Calculated properties

Calculations on GaAl4N5 [I-4] with DFT-PBEsol yield a mean atomic volume of 10.7 Å³/atom.
With PET-OMat-S (machine-learned potential), we obtain for BaSrTiRuO6 [F-43m] (+1.5% strain applied along the [111] axis) an E_strain of 2.014 meV per atom and a uniaxial tensile stress (negative in compression) of 3.377 GPa.
Calculations on Cu3NbSe3Te [R3m] with DFT-PBEsol yield an extinction coefficient at 193 nm of 1.354.
Calculations on RbKC2O2 [Cmcm] (+3% uniaxial strain along [010], other dimensions held) with DD-r2SCANH yield a theoretical lowest direct bandgap of 5.083 eV.